DFT results

cubic InP in F4̄3m, cubic, indium-site gold (AuIn), charge -2, atom: In with 4 P at 2.52 to 2.58 Å, 4.1 Å from the defect by DFT-r2SCAN => ground-state partial charge on indium from Bader analysis 0.81 e, Δq_Bader(In) relative to the pristine bulk -0.01 e